Calculated properties

Task: estimate the DFT-r2SCAN result for Na3IrH6 [Pnma].
Answer: hole effective mass along b 21 m_0 and hole mass parallel to the c-axis 47 m_0

Q: What does r²SCAN+rVV10 give for Bi2SnS4 [Pnma]?
A: The hole effective mass along b is 0.25 m_0, the hole mass parallel to the c-axis is 1.2 m_0 and the hole effective mass along a is 1.7 m_0.

Task: estimate the DFT-r2SCAN result for wurtzite-stannite CZGS.
Answer: hole effective mass along a 0.41 m_0, hole mass parallel to the c-axis 1.8 m_0 and hole effective mass along b 2.4 m_0

Q: What does DFT-r2SCAN give for Cs2BaCu2F7 [I4/mmm]?
A: The hole effective mass mh* in the (001) plane is 9.1 m_0.

Q: What does r²SCAN+rVV10 give for KTlCaCl4 [I4mm]?
A: The hole effective mass mh* in the (001) plane is 3.2 m_0 and the hole mass parallel to the c-axis is 4.7 m_0.

Task: estimate the DFT-r2SCAN result for KZn2(BO3)Cl2 [R32].
Answer: hole effective mass mh* in the (001) plane 1.5 m_0

Q: What does r²SCAN+rVV10 give for Ba2InTe4 [P-1]?
A: The effective mass of holes at 5° to the b-axis is 1.1 m_0, the hole mass 3° off the a-axis is 2.2 m_0 and the hole effective mass perpendicular to the ab plane is 14 m_0.

Task: estimate the DFT-r2SCAN result for cesium tetradecahydrononaborate (CsB9H14) [P-1].
Answer: hole mass 9° off the a-axis 4.7 m_0 and mh* at 11° from [01−1] 20 m_0